Computed values

Task: estimate the WC result for trigonal Cu1 Mg1 P2 Y1 [P3m1].
Answer: calculated band gap 0.26 eV

Q: What does PBEsol+DMFT give for Co_Ni in cubic Al2 Ni1 O4 [Fd3̄m] (25% Co doping)?
A: The highest long-lived on-site d-electron moment in the paramagnetic (PM) phase is 2.863 μ_B and the largest unscreened (instantaneous) d-shell local moment is 2.886 μ_B.

Task: estimate the PBEsol+DMFT result for N_O (site 1 of 3) in monoclinic Mn3 O8 Te1 [C2/m] (12.5% N doping) (remark: not the ground state).
Answer: highest long-lived on-site d-electron moment in the paramagnetic (PM) phase 3.614 μ_B and largest unscreened (instantaneous) d-shell local moment 3.764 μ_B

Task: estimate the PET-OMat-S (machine-learned potential) result for Mnᵢ× in trigonal Br6 Cs2 Mn1 Sr1 [P3̄m1] (relative to the pure elements, supercell of 30 atoms).
Answer: defect formation enthalpy ΔH_f 2.30 eV

Q: What does GGA-PBEsol give for a neutral Bi vacancy in Pd3Au4Bi [I4/mmm] (32-atom cell)?
A: The mean density of states in a window of roughly ±0.4 eV centred on E_F is 0.535 states/eV per atom.

Q: What does r2SCAN meta-GGA give for Ag_Fe (next to 4 Fe and 4 Ge) in cubic Fe3 Ge1 [Fm3̄m] (4.17% Ag doping)?
A: The mean density of states in a window of roughly ±0.4 eV centred on E_F is 0.681 states/eV per atom, the spin polarization near the Fermi level is -46.23 %, the total spin magnetic moment of the cell is 55.66 μ_B and the largest atomic spin magnetic moment is 2.760 μ_B.

Q: What does r2SCAN+rVV10 give for monoclinic Cs1 Mg1 Na1 O2 [C2/c] (remark: doubtful)?
A: The harmonic average of the effective mass of holes over crystal directions is 3.532 m₀.

Task: estimate the EV93 result for the (112̄0) surface of trigonal ordered In₀.₅Ga₀.₅P₀.₂₅Sb₀.₇₅ [P3m1] (d_slab = 6.5 Å).
Answer: electron affinity χ 3.83 eV

Q: What does GGA-PBEsol give for the (0001) surface of rhombohedral Ca2 Pd6 Si1 [R3̄m] (d_slab = 20.2 Å)?
A: The calculated band gap is 0.00 eV.

Q: What does HSE06 hybrid DFT give for the (112̄0) surface of hexagonal ordered Ba₀.₅Ca₀.₅As [P6̄m2] (d_slab = 14.2 Å)?
A: The calculated lowest direct bandgap is 0.555 eV.

Task: estimate the r2SCAN meta-GGA result for monoclinic Hg2 S1 Te2 Zn1 [Cm].
Answer: lattice parameter a 14.61 Å, lattice parameter b 4.373 Å, cell parameter along the c axis 12.43 Å and β angle of the conventional unit cell 115.7 deg

Task: estimate the HSE06 hybrid DFT result for the (010) surface of orthorhombic Cu1 Rb2 Se4 Ta1 [Fddd] (d_slab = 17.3 Å).
Answer: calculated lowest direct bandgap 2.459 eV

Task: estimate the HSE06 hybrid DFT result for trigonal Hf1 N1 Sc1 [P3m1].
Answer: mean density of states in a window of roughly ±0.2 eV centred on E_F 0.528 states/eV per atom and mean carrier speed at the Fermi energy 3.538 10⁵ m/s

Task: estimate the GGA-PBEsol result for the (10-10) surface of Hf3Rh2NiGa3 [P-62m] (6.1 Å film).
Answer: workfunction 4.06 eV

Task: estimate the r2SCAN meta-GGA result for the (101̄0) surface of trigonal Fe5 Sn1 [P3̄m1] (d_slab = 3.5 Å) (remark: doubtful).
Answer: spin polarization near the Fermi level -46.01 %

Q: What does HISS give for the (100) surface of Ir2Ni8Zn [C2/m] (12.2 Å film) (remark: doubtful: it includes the strain energy of another functional's geometry)?
A: The surface energy γ is -0.82 J/m².